{"formula": "Ga2NP", "sg": "R3m", "xc": "PBE", "density [g/cm³]": 4.737, "mean distance to the nearest neighbour [Å]": 2.089, "lattice constant a [Å]": 3.561, "lattice constant c [Å]": 17.66, "mean distance from the Ga site to its first shell of neighbours [Å]": 2.148}
{"formula": "Al2Au2Th", "sg": "P4/nmm, No. 129", "case": "+1.5% biaxial strain in the (110) plane, other dimensions held", "xc": "PET-OMat-S (machine-learned potential)", "energy relative to the unstrained cell [meV/atom]": 6.977, "mean in-plane stress, positive in tension [GPa]": 3.547}
{"formula": "2H-silver", "experiment": "Ag (fcc, Fm-3m): bulk modulus 103.6 GPa (298 K)", "xc": "PBE", "bulk modulus [GPa]": 91}
{"formula": "cubic diamond (carbon)", "experiment": "longitudinal speed of sound 18350 m/s, or 18.35 km/s (diamond, 293 K), transverse speed of sound 12300 m/s (diamond), Debye temperature 2230 K (diamond, low-temperature value)", "xc": "PBEsol", "longitudinal speed of sound in a polycrystal [km/s]": 18.02, "transverse speed of sound in a polycrystal [km/s]": 12.18, "elastic Debye temperature [K]": 2225}
{"formula": "Ge3N8Zr3", "sg": "R3, No. 146", "xc": "PET-OMat-S+D3(BJ) (machine-learned potential)", "energy of formation [eV/atom]": -0.76}
{"formula": "BrF2Tl3", "sg": "P-6m2, No. 187", "xc": "PBE", "mean electron mass [m_e]": 0.47}
{"formula": "AgAu2Sn2", "sg": "P3m1, No. 156", "xc": "PBEsol", "density of states within about 0.2 eV of the Fermi level [states/eV per atom]": 0.357}
{"formula": "PdAu4Cu3Sn4", "sg": "C2/m", "case": "-1.6% uniaxial strain along [010]", "xc": "PBE", "density of states within about 0.4 eV of the Fermi level [states/eV per atom]": 0.351, "energy relative to the unstrained cell [meV/atom]": 1.567, "uniaxial stress, positive in tension [GPa]": -1.492}
{"formula": "Sb3ScSe3Te3", "sg": "R3m, No. 160", "xc": "rev-vdW-DF2", "remark": "doubtful: it includes the strain energy of another functional's geometry", "energy of formation [eV/atom]": -0.51}
{"formula": "L21 AlFe2V", "case": "-1.5% uniaxial strain along [001]", "xc": "LDA", "remark": "without LO-TO splitting", "top optical phonon [cm-1]": 411}
{"formula": "GeNNaO", "sg": "Pca21, No. 29", "case": "+3% shear strain between [001] and [010]", "xc": "PBE", "calculated band gap [eV]": 3.02}
{"formula": "Ca2AsCl", "sg": "P3m1", "xc": "PBEsol", "remark": "doubtful", "hole mass (harmonic mean over directions) [m_e]": 0.992}
{"formula": "BrNTi2", "sg": "Pmm2, No. 25", "case": "+1.5% biaxial strain in the (001) plane", "xc": "MACE-MPA-0 (machine-learned potential)", "energy relative to the unstrained cell [meV/atom]": 3.654, "mean in-plane stress, positive in tension [GPa]": 2.615}
{"formula": "ordered Ge0.5Si0.5O2", "sg": "P321, No. 150", "case": "-2.4% biaxial strain in the (0001) plane", "xc": "r2SCAN", "mean electron mass [m_e]": 0.56}
{"formula": "ordered Hf0.25Zr0.75O2", "sg": "P-4m2, No. 115", "case": "-0.8% biaxial strain in the (001) plane", "xc": "rev-vdW-DF2", "mean electron mass [m_e]": 0.88}
{"formula": "ordered TaAs0.5P0.5", "sg": "Imm2, No. 44", "xc": "MACE-MPA-0 (machine-learned potential)", "volume [Å³/atom]": 16.5}
{"formula": "AuBiNb2O6", "sg": "Pmm2", "case": "-4.5% biaxial strain in the (100) plane", "xc": "PBEsol", "energy relative to the unstrained cell [meV/atom]": 25.36, "mean in-plane stress, positive in tension [GPa]": -7.328}
{"formula": "Cu2NiSn", "sg": "F-43m, No. 216", "case": "at 10 GPa", "xc": "PBEsol", "density of states within about 0.2 eV of the Fermi level [states/eV per atom]": 0.365, "mean Fermi velocity [10⁵ m/s]": 8.770}
{"formula": "Pb4SnTe5", "sg": "C2/m, No. 12", "xc": "PBEsol", "shortest distance from Sn to its first shell of neighbours [Å]": 3.158, "longest distance from Sn to its first shell of neighbours [Å]": 3.159}
{"formula": "Fe2Ni4PdPt", "sg": "Pmmm, No. 47", "case": "-2% biaxial strain in the (001) plane", "xc": "PBEsol", "net moment [μB/atom]": 1.15}
{"formula": "CoCs2Se2", "sg": "Ibam, No. 72", "xc": "PBEsol", "remark": "not the ground state", "largest spin moment on one atom [μB]": 2.124}
{"formula": "Cu7InO4", "sg": "C2/m, No. 12", "case": "+1% uniaxial strain along [001]", "xc": "MACE-MPA-0+D3(BJ) (machine-learned potential)", "volume [Å³/atom]": 13.8}
{"formula": "Zr2In3Al3", "sg": "P-4m2", "xc": "PBE", "density of states within about 0.2 eV of the Fermi level [states/eV per atom]": 0.523}
{"formula": "O2PbSeZr", "sg": "P4/mmm, No. 123", "case": "at 2.5 GPa", "xc": "GLLB-SC", "mean electron mass [m_e]": 0.16}